Relaxed structures from a DFT study of the reaction (CH3)2NNH2* → N(CH3)2* + NH2* on Mo(110) precovered with 10.7 O per nm²

They can include metastable forms and reference structures, such as a clean host or a free molecule. Learned potentials proposed many of the starting structures, and made any amorphous part.

A slab (Mo64O12), relaxed in rev-vdW-DF2 with the first 32 atoms held:
76
Lattice="10.9074 0 0 -3.6358 10.2836 0 0 0 25" pbc="T T F"
Mo 0 0 6
Mo 2.727 0 6
Mo 5.454 0 6
Mo 8.181 0 6
Mo -0.909 2.571 6
Mo 1.818 2.571 6
Mo 4.545 2.571 6
Mo 7.272 2.571 6
Mo -1.818 5.142 6
Mo 0.909 5.142 6
Mo 3.636 5.142 6
Mo 6.363 5.142 6
Mo -2.727 7.713 6
Mo 0 7.713 6
Mo 2.727 7.713 6
Mo 5.454 7.713 6
Mo 0.909 1.285 8.226
Mo 3.636 1.285 8.226
Mo 6.363 1.285 8.226
Mo 9.089 1.285 8.226
Mo 0 3.856 8.226
Mo 2.727 3.856 8.226
Mo 5.454 3.856 8.226
Mo 8.181 3.856 8.226
Mo -0.909 6.427 8.226
Mo 1.818 6.427 8.226
Mo 4.545 6.427 8.226
Mo 7.272 6.427 8.226
Mo -1.818 8.998 8.226
Mo 0.909 8.998 8.226
Mo 3.636 8.998 8.226
Mo 6.363 8.998 8.226
Mo 8.19 0.011 10.415
Mo 2.728 7.713 10.434
Mo 1.854 2.528 10.487
Mo 4.592 2.541 10.492
Mo -0.897 2.556 10.461
Mo 7.294 2.59 10.457
Mo 0.905 5.107 10.454
Mo 3.652 5.143 10.487
Mo 6.379 5.144 10.474
Mo 9.082 5.143 10.479
Mo -2.703 7.693 10.47
Mo 0.016 7.678 10.478
Mo 5.447 7.723 10.499
Mo -0.842 10.233 10.5
Mo -3.613 10.257 10.464
Mo 1.871 10.262 10.457
Mo 9.255 1.304 12.64
Mo 6.363 9.061 12.582
Mo 3.921 1.076 12.742
Mo 1.071 1.232 12.663
Mo 6.616 1.404 12.661
Mo 2.788 3.693 12.662
Mo 0.055 3.761 12.72
Mo 5.462 3.882 12.743
Mo 8.269 3.862 12.731
Mo 1.797 6.127 12.706
Mo -0.892 6.319 12.736
Mo 7.245 6.448 12.744
Mo 4.472 6.483 12.654
Mo 0.954 8.699 12.689
Mo 3.654 9.152 12.666
Mo -1.78 8.956 12.762
O 2.967 7.508 13.693
O 1.898 10.249 13.695
O 2.367 0.311 13.873
O 1.41 2.82 13.874
O 4.104 2.825 13.864
O 9.571 2.813 13.914
O 6.836 2.946 13.917
O 8.557 5.502 13.933
O 5.733 5.58 13.872
O -0.453 7.97 13.924
O 7.594 8.163 13.862
O 0.449 5.372 13.951
